Task: estimate the one-shot HSE06 on r²SCAN+rVV10 orbitals and geometries result for a polar o-phase (Pca21) Hf<sub>0.5</sub>Zr<sub>0.5</sub>O<sub>2</sub> (101) film with 4 layers of metal ions and vacuum on both sides (P along c, Hf and Zr ordered on alternate planes, F⁻ adsorption on the positive side and F-for-O substitution on the negative side, 1 of each per 37 Å²) (remark: not checked against measurements; the k-mesh can miss a band edge).
Answer: electron affinity E<sub>vac</sub> − E<sub>C</sub> (bulk E<sub>C</sub>, surface with positive bound polarization charge) 2.24 eV and electron affinity of the P− face measured from the bulk E<sub>C</sub> 3.17 eV

Task: estimate the r²SCAN+rVV10 result for a free-standing (100) film of 6 cation layers cut from monoclinic (P21/c) HfO2 (2×1 cell, bare) (remark: not checked against measurements; the k-mesh can miss a band edge).
Answer: electron affinity measured from the bulk E<sub>C</sub> to the mean of the two surface vacuum levels 3.38 eV